Calculated properties

SrV4O10 (P-1) by r²SCAN+rVV10 -> formation energy -2.79 eV per atom